Computed values

gaseous GeH3(CF3)⁺ (doublet, cation of: (trifluoromethyl)germane) was studied in ωB97X-D3(BJ), where its Ge–H distance (center to ligand) equals 1.518 Å, its internuclear separation R(Ge–C) equals 2.458 Å, its C-Ge-H bond angle equals 95 degrees and its ∠H–Ge–H equals 119 degrees.
aqueous Ge(GeH3)2(OH)-H (before any attack on the bond shown by the dash) was studied in B3LYP-D4/C-PCM, where its germanium–hydrogen separation along the bond to the leaving group equals 1.544 Å.
gaseous GeHEt3 was studied in PBE0-D3(BJ), where its Ge-H bond distance, center to ligand equals 1.543 Å, its Ge-C bond distance, center to ligand equals 1.959 Å, its IAO atomic charge at the Ge centre equals 0.80 e and its QTAIM atomic charge q(Ge) at the central atom equals 1.51 e.
the transition state in the aqueous oxidation of the Ge-H bond of GeH(GeH3)2-H (a cluster model of germanium) by HO2⁻ (no further explicit waters, etchant at 1 mol/L, one-step oxidation; at this point: Ge-O forms, H-O forms, Ge-H breaks and O-O breaks) was studied in B3LYP-D4/C-PCM, where its germanium–hydrogen separation along the bond to the leaving group equals 1.680 Å, its unsigned wavenumber of the imaginary mode equals 769 1/cm, its internuclear distance of the nascent Ge–O bond equals 2.764 Å and its angle between the incoming and leaving groups at the reaction center equals 17 degrees.
gaseous GeH(OH)2 (name: hydridodihydroxogermanium) was studied in ωB97X-D3(BJ), where its Ge–H distance (center to ligand) equals 1.561 Å, its shortest Ge–O bond length (central atom to ligand) equals 1.774 Å, its max. central atom-ligand distance d(Ge-O) equals 1.790 Å, its minimum bond angle θ(H–Ge–O) equals 105 degrees, its maximum bond angle θ(H-Ge-O) equals 111 degrees and its ∠O–Ge–O equals 103 degrees.
the second transition state in the aqueous oxidation of the Ge-H bond of Ge(OH)3-H by peracetic acid (3 further explicit waters, etchant at 1 mol/L, multistep oxidation; at this point: H-O forms, Ge-H breaks and O-O breaks) was studied in B3LYP-D4/C-PCM, where its germanium–hydrogen separation along the bond to the leaving group equals 1.640 Å and its unsigned wavenumber of the imaginary mode equals 843 1/cm.
gaseous GeH2(iBu) (name: dihydrido(isobutyl)germanium) was studied in ωB97X-D3(BJ), where its Ge–H distance (center to ligand) equals 1.547 Å, its Ge–C distance (center to ligand) equals 1.963 Å, its minimum bond angle θ(C–Ge–H) equals 110 degrees, its maximum bond angle θ(C-Ge-H) equals 111 degrees and its ∠H–Ge–H equals 109 degrees.
Within B3LYP-D4/C-PCM, the first transition state in the aqueous cleavage of the Ge-H bond of Ge(GeH3)2F-H (a cluster model of germanium) by HF (3 further explicit waters, etchant at 1 mol/L, associative path; at this point: Ge-F forms and 2 H transfers) is found to have a germanium–hydrogen separation along the bond to the leaving group of 1.540 Å, an unsigned wavenumber of the imaginary mode of 409 1/cm, an internuclear distance of the nascent Ge–F bond of 2.325 Å and an angle between the incoming and leaving groups at the reaction center of 82 degrees.